{"formula": "alpha-quartz silicon(IV) oxide", "sg": "P3221", "case": "pair made of Na in an interstitial position and Si-site Sn (Na_i–Sn_Si), lowest-energy configuration for each charge state", "xc": "r²SCAN", "remark": "the supercell may bias an open shell's anisotropy; depends on the cell's size; not checked against measurements", "biaxial strain coefficient of the formation energy, (001) plane, tensile strain positive, charge state q = 0 [meV/%]": -153, "rate of change of the formation energy with uniaxial-stress tensile strain along [100], q = 0, lowest value over orientations [meV/%]": -112, "dE_f/dε for uniaxial stress ∥ [100] (ε > 0 in tension, q = 0, max. over orientations) [meV/%]": -30}